Simulation summary

compound & space group & functional & mass of sulfur liberated in step 1 relative to initial sample mass [%] \\
\hline
hexagonal CuNaS & P6$_3$/mmc & r2SCAN & 13.5 \\
monoclinic tetraphosphorus hexasulfide & P2$_1$/m & r2SCAN+rVV10 & 20.3 \\
Ac2ZrS5 & Pbam & r2SCAN & 4.5 \\
RbAc2AsS2 & P-3m1 & r2SCAN+rVV10 & 1.4 \\
NaLu5S8 & C2/m & r2SCAN & 5.6 \\
monoclinic ordered In$_{0.75}$Ga$_{0.25}$S & Cm & r2SCAN & 17.7 \\
Li2ZrS3 & C2/c & r2SCAN & 8.0 \\
rhombohedral MgNa$_2$S$_5$Sc$_2$ & R3m & r2SCAN+rVV10 & 10.0 \\
orthorhombic BaS$_4$Sc$_2$ & Cmcm & r2SCAN+rVV10 & 5.4 \\
monoclinic Na$_2$S$_3$Zr & P2$_1$/m & rev-vdW-DF2 & 13.7 \\
YInS2 & R-3m & r2SCAN+rVV10 & 6.0 \\
orthorhombic S$_5$Sc$_2$Sr$_2$ & Cmcm & r2SCAN+rVV10 & 4.5 \\
trigonal Al$_3$GeMgS$_5$ & P$\bar{3}$m1 & r2SCAN & 9.5 \\